DFT results

Q: What does r2SCAN+rVV10 give for BaAsF (space group Cmcm)?
A: The average on-site force constant of Ba is 90 N/m, the average on-site force constant of As is 81 N/m and the average on-site force constant of F is 58 N/m.

Task: estimate the r²SCAN result for SrSc<sub>4</sub>Si<sub>5</sub>O<sub>17</sub> (space group P2<sub>1</sub>/m).
Answer: average on-site force constant of Sr 95 N/m, average on-site force constant of Sc 259 N/m, average on-site force constant of Si 735 N/m and average on-site force constant of O 315 N/m

Task: estimate the r2SCAN+rVV10 result for YAgTeS (space group R-3m).
Answer: average on-site force constant of Ag 38 N/m, average on-site force constant of Y 115 N/m, average on-site force constant of Te 82 N/m and average on-site force constant of S 120 N/m

Q: What does r2SCAN+rVV10 give for RbIn<sub>3</sub>S<sub>5</sub> (space group P2/m)?
A: The average on-site force constant of Rb is 22 N/m, the average on-site force constant of In is 137 N/m and the average on-site force constant of S is 111 N/m.